First-principles data

With r2SCAN, we obtain for an O atom (bonded to 1 In and 2 Zn; 3.20 Å from the defect) at an O vacancy holding one H (charge -1; as H on metal; the missing O was bonded to 2 In and 2 Zn; nearest metals Zn at 2.1 Å, In at 2.2 Å, In at 2.3 Å, Zn at 2.3 Å and Ga at 3.4 Å) in amorphous InGaZnO4 of low density (5.24 g/cm³) (remark: not checked against measurements; a learned potential made the glass; it may ionize in a larger cell; metals trap two of the electrons, and in HSE06 such forms are almost never as stable as charge +1; without the cell's charged background, about 0.2 eV higher per unit of positive charge; with the core hole its sign may differ) an initial-state O 1s core-level shift (CLS) from the mean O binding energy in the defect-free film of -0.62 eV and an initial-state O 1s core-level binding energy shift relative to the same atom in the defect-free structure of 0.13 eV.
Calculations on an O atom (bonded to 1 In and 3 Zn; to 1 In and 2 Ga without the defect; 3.92 Å from the defect) at interstitial H (charge -1; as a hydroxyl; nearest metals Zn at 2.3 Å, Ga at 2.4 Å, Ga at 2.4 Å, In at 2.8 Å and In at 3.2 Å) in In-Ga-Zn oxide (amorphous, 1:3:2 metal atomic ratio) with r2SCAN (remark: not checked against measurements; a learned potential made the glass; metals trap two of the electrons, and in HSE06 such forms are almost never as stable as charge +1; includes a lasting rearrangement of the glass; without the cell's charged background, about 0.2 eV higher per unit of positive charge; with the core hole its sign may differ) yield an initial-state O 1s core-level shift (CLS) from the mean O binding energy in the defect-free film of 0.27 eV and an initial-state O 1s core-level binding energy shift relative to the same atom in the defect-free structure of 0.26 eV.